First-principles data

Formula; Symmetry; Case; Method; Remark; Highest zone-center phonon frequency [cm-1]
HfAu₂; I4/mmm, tetragonal; under 3 GPa pressure; SevenNet-l3i5 (machine-learned potential); without LO-TO splitting; 137
ordered Ga₂.₅Al₀.₅NP₂; P3m1, trigonal; -; PET-MAD-S 1.6 (machine-learned potential); without LO-TO splitting; 646
BaCu2Se4; I41/a; -; MACE-MPA-0 (machine-learned potential); without LO-TO splitting; 238
Nb₅Ag₃; C2/m, monoclinic; -; PET-OMat-S (machine-learned potential); without LO-TO splitting; 222
Hg4S3Se; P-4m2; -; DFT (PBEsol); without LO-TO splitting; 261
hcp Au; -; -; PET-OMat-S (machine-learned potential); without LO-TO splitting; 135
LaOs₂Cd₂C; P4/mmm, tetragonal; -; HSE06 hybrid DFT; without LO-TO splitting; 405
Rb₂MgIBr₃; Immm, orthorhombic; -; DFT (PBEsol); without LO-TO splitting; 224